Computed values

orthorhombic ordered Sc3.5Ga1.5N [Cmmm, No. 65] was studied in r2SCAN, where its DOS at E_F equals 0.41 per eV per atom. Within r2SCAN, Y2Rh3IrGe4 [P-4m2] is found to have a σ_abs/V for a small spherical nanoparticle in water at λ = 400–700 nm of 19 μm²/μm³ and a σ_abs/V for a small spherical nanoparticle in water at λ = 700–1350 nm of 5.6 μm²/μm³. Within r2SCAN, tetragonal intermetallic MgNbRu2 [P4/mmm, No. 123] is found to have a DOS at E_F of 0.44 per eV per atom. Within r2SCAN, RhGa2 [Cmcm] is found to have an average Bader charge of Rh of -0.85 e and an average Bader charge of Ga of 0.42 e.